Computed values

Within r2SCAN, Ca4Ag3Bi (space group R-3m, No. 166) is found to have an enthalpy of formation of -0.48 eV/atom.

A configurationally random alloy of ZnGeP1.786As0.214 (space group I-42d, No. 122) was studied in r2SCAN, where its enthalpy of formation equals -0.28 eV/atom.